- monoclinic HfO2 in P21/c, Rh on Hf's site, net spin 1 μB at charge 0 and 0 μB at charge -1: DFT (r2SCAN) (remark: this method missed its lab check) (0/−) acceptor level above the valence band 1.33 eV, (0/−) acceptor level below the conduction band 3.26 eV
- 4H-silicon carbide in P6$_3$mc, Fe interstitial, net spin moment: 0 μB for charge +2, 1 μB for charge +1, metastable defect configuration for charge +1: DD-r2SCAN (remark: a lower electronic state was found) (2+/+) double donor level above the valence band 1.31 eV, (2+/+) double donor level below the conduction band 2.19 eV